With PET-MAD-S 1.6 (machine-learned potential), we obtain for the neutral N_i defect in ZrTi2AgN (P4/mmm) (vs. pure elements, 30 atoms/cell) a defect formation energy of -2.77 eV.